With DFT (r2SCAN), we obtain for the (10-14) surface of YScSb2 in R-3m (slab: large) a DFT-r2SCAN adsorption energy of atomic hydrogen of 0.80 eV, a ΔE_ads(CO) at the r²SCAN level of -0.77 eV and an atomic hydrogen adsorption energy minus CO adsorption energy from the r²SCAN meta-GGA of 1.57 eV. With hybrid DFT (HSE06), we obtain for Be4B6O13 in I-43m a ΔH_f of -2.60 eV per atom. With DD-r2SCANH with spin-orbit coupling, we obtain for BaBiCl5 in C2/c a calculated VBM–CBM gap of 3.92 eV. With DFT (r2SCAN), we obtain for a (111) slab of Hf6Pd16Ga7 in Fm-3m, cubic a surface energy γ of 1.63 J m-2. With DFT (r2SCAN), we obtain for a (100) slab of N-wollastonite (YSiO2N) in C2/c, monoclinic a surface energy γ of 1.48 J m-2. With r2SCAN+rVV10, we obtain for Ba10CuB5N12 in Pnnm a ΔH_f of -1.12 eV per atom. Calculations on CaMn2GaSiTe6 in P31c with DFT (r2SCAN) yield a highest magnetic moment on any atom of 4.41 Bohr magnetons, a J_s of 0.33 T, a spin polarization ratio at the Fermi energy (absolute value) of 98 % and a FM stabilisation energy against the most favourable competing order of 39.4 meV per magnetic atom. With DFT (r2SCAN), we obtain for Hf3Pb2N2 in P6_3/mmc, hexagonal a cell volume per atom of 18.6 Å³ per atom.